the intermediate in the aqueous cleavage of the Ga-N bond of GaF2(H2O)-NHGa(OH)2(H2O) (a cluster model of GaN) by H2O2 (keeping its O-O bond) (3 further explicit waters, etchant at 1 mol/L, a path on which the metal first binds the new group; at this point: with the bond whole and a new group other than water on the metal) was studied in ωB97M-V/SMD//B3LYP-D4, where its Ga-N Wiberg bond order (bond to the leaving group) equals 0.51, its intrinsic atomic orbital charge on the central Ga equals 1.38 e and its intrinsic atomic orbital charge on the leaving N equals -0.95 e.